Q: What does PET-OMat-S (machine-learned potential) give for ZnCdGeO4 (Imma, orthorhombic) (remark: without LO-TO splitting)?
A: The maximum zone-center phonon frequency (no LO-TO splitting) is 601 1/cm.

Q: What does PET-MAD-S 1.6 (machine-learned potential) give for ZnIrLa (P-6m2, hexagonal) (remark: without LO-TO splitting)?
A: The maximum zone-center phonon frequency (no LO-TO splitting) is 198 1/cm.

Task: estimate the PET-OMAD-S (machine-learned potential) result for LiCu2Si (Fm-3m) (at 10 GPa) (remark: without LO-TO splitting).
Answer: maximum zone-center phonon frequency (no LO-TO splitting) 489 1/cm

Task: estimate the DFT-HSE06 result for ordered AlP0.5As0.5 (P3m1, trigonal) (with the lattice vectors of Ga2PAs) (remark: without LO-TO splitting).
Answer: maximum zone-center phonon frequency (no LO-TO splitting) 471 1/cm

Task: estimate the HSE06+D3 result for gamma-gallium selenide (remark: without LO-TO splitting).
Answer: maximum zone-center phonon frequency (no LO-TO splitting) 312 1/cm
As measured, it has a highest zone-centre phonon of 307.4 cm⁻¹ (γ, single crystal, 298 K, A1 mode, Raman scattering).

Q: What does rVV10 give for NbMo2Se2Te4 (P3m1) (-3% biaxial strain in the (0001) plane) (remark: without LO-TO splitting)?
A: The maximum zone-center phonon frequency (no LO-TO splitting) is 290 1/cm.

Task: estimate the DFT-PBEsol result for Al7AgY2 (P-4m2, tetragonal) (remark: without LO-TO splitting).
Answer: maximum zone-center phonon frequency (no LO-TO splitting) 431 1/cm

Task: estimate the PET-OMat-S (machine-learned potential) result for Ti3ZrHf2N6 (C2/m, monoclinic) (remark: without LO-TO splitting).
Answer: maximum zone-center phonon frequency (no LO-TO splitting) 550 1/cm

Q: What does HSE12 give for Ga2Au2Ba (I4/mmm, tetragonal) (+2.25% [001] uniaxial strain) (remark: without LO-TO splitting)?
A: The maximum zone-center phonon frequency (no LO-TO splitting) is 161 1/cm.

Task: estimate the SevenNet-0 (machine-learned potential) result for BiFe2SbO8 (Immm, orthorhombic) (under uniaxial strain of +2.4% in the [100] direction, other dimensions fixed) (remark: without LO-TO splitting).
Answer: maximum zone-center phonon frequency (no LO-TO splitting) 633 1/cm

Task: estimate the DFT-PBEsol result for ordered Rb0.5Cs0.5ScS2 (P-6m2, hexagonal) (remark: without LO-TO splitting).
Answer: maximum zone-center phonon frequency (no LO-TO splitting) 359 1/cm

Q: What does DFT-r2SCAN give for IrRbCs2Cl6 (Fm-3m, cubic) (remark: without LO-TO splitting)?
A: The maximum zone-center phonon frequency (no LO-TO splitting) is 342 1/cm.